hybrid DFT (HSE06) gives hexagonal perovskite Ba₅Ta₄O₁₅ ([11̄00] axis strained uniaxially by +0.8%) a mean ε_trans of -0.215 %.
DFT (r2SCAN) gives scheelite-type YVO₄ ([001] axis strained uniaxially by -1%) a mean ε_trans of 0.274 %.
DFT (r2SCAN) predicts that LiIBr2 [P63/mmc] (-2% uniaxial strain along [1-100]) has a mean ε_trans of 0.447 %.
DFT (r2SCAN) predicts that InGaAl2N4 [R-3m] (-3% uniaxial strain along [0001]) has a mean ε_trans of 0.475 %.
r²SCAN+D3(BJ) gives 2H-WSe₂ ([0001] axis strained uniaxially by -3%) a mean ε_trans of 0.179 %.
hybrid DFT (HSE06) gives VMoF₆ [R3̄] ([112̄0] axis strained uniaxially by +0.75%) a mean ε_trans of -0.086 %.
DFT (r2SCAN) predicts that Sn₂Ge₃S₂Se₃ [R3m] ([0001] axis strained uniaxially by -1.5%) has a mean ε_trans of 0.345 %.
DFT (r2SCAN) gives CaMn₂P₂ [P3̄m1] ([0001] axis strained uniaxially by -1.5%) a mean ε_trans of 0.259 %.
DFT (r2SCAN) predicts that kotulskite (PdTe) [P63/mmc] (-1.5% uniaxial strain along [0001]) has a mean ε_trans of 0.484 %.
DFT (r2SCAN) gives dolomite (CaMgC₂O₆) ([0001] axis strained uniaxially by +0.5%) a mean ε_trans of -0.110 %.
hybrid DFT (HSE06) gives chalcopyrite AgInSe₂ [I4̄2d] ([110] axis strained uniaxially by -4.5%) a mean ε_trans of 1.559 %.
hybrid DFT (HSE06) predicts that MnZn₂CoSe₄ [P4̄2m] ([001] axis strained uniaxially by -0.75%) has a mean ε_trans of 0.168 %.